Formula; Space group; Case; Method; Result
monoclinic AlGa2As3 (aluminum gallium arsenide); Cm; -; r2SCAN; volume 23 Å³ per atom
Pt8Ge3Si5; Pm; Sb substituting for Ge (next to 2 Ge and 6 Pt), 1 in 6; optB88-vdW; density of states within about 0.4 eV of the Fermi level 0.295 states/eV per atom
Cs4PdNiSb4; C2/m; -; HSEsol; calculated band gap 1.2 eV
WMo3; Cmme; (110) surface, 7.8 Å film; PBE; work function 4.2 eV